First-principles data

According to DFT (PBE), Tb5MnBi3 (P63/mcm) has a volume of 27.5 Å^3/atom.